Computed values

compound; method; remark; result
Al on Se's site in free-standing monolayer InSe; HSE06 hybrid DFT; not checked against measurements; formation energy when neutral (from fcc Al and solid Se) 3.43 eV
W_Mo in free-standing monolayer 2H-MoS2 under 2% biaxial compressive strain; HSE06 hybrid DFT; "a lower bound, as the guest's own compounds aren't counted; not checked against measurements"; "formation energy when neutral (Mo-rich, with W from bcc W) 0.18 eV; formation energy when neutral (S-rich, with W from bcc W) -2.70 eV"
Cl adatom on free-standing monolayer GaTe; r2SCAN+rVV10; not checked against measurements; formation energy when neutral (from Cl2 gas) 0.00 eV
Ni_W–H_ad defect pair in a free-standing trigonal-prismatic (2H) WS2 monolayer; r2SCAN+rVV10; not checked against measurements; formation energy when neutral (from fcc Ni, H2 gas and bcc W) 4.01 eV
Zr-for-Se substitution in a freestanding 2H-phase WSe2 monolayer; rev-vdW-DF2; not checked against measurements; formation energy when neutral (from hcp Zr and solid Se) 2.48 eV
substitutional defect Si_S in an unsupported 1T-ZrS2 sheet one monolayer thick; r2SCAN+rVV10; "depends on the cell's size; a carrier spreads over the cell; not checked against measurements"; formation energy when neutral (from diamond-structure Si and α-S) 4.76 eV
substitutional Cl on an outer-layer S site of a free-standing TiS3 monolayer; r2SCAN+rVV10; not checked against measurements; formation energy when neutral (from Cl2 gas and α-S) 0.18 eV
substitutional defect Al_Se in an unsupported 1T-PtSe2 sheet one monolayer thick; r2SCAN+rVV10; "depends on the cell's size; a lower bound, as the guest's own compounds aren't counted; not checked against measurements"; "formation energy when neutral (Pt-rich, with Al from fcc Al) 0.53 eV; formation energy when neutral (Se-rich, with Al from fcc Al) 1.06 eV"